Simulation summary

When NbMo [Cmmm, No. 65] (ε_biax = +1.5% in the (100) plane) is calculated with DFT-PBEsol, the calculated band gap is 0.0 eV. When Mg2H2GeO5 [Imm2, No. 44] is calculated with DFT-PBEsol, the volume is 12 Å³ per atom. We ran revPBE on CdPbTe2 [P3m1] and found that its volume is 44 Å³ per atom. We ran PBE+D3(BJ) on CoSnH3 [Cmcm, No. 63] (+3% [001] uniaxial strain) and found that its longest distance from Co to its first shell of neighbours is 1.614 Å and its mean transverse strain is -0.508 %.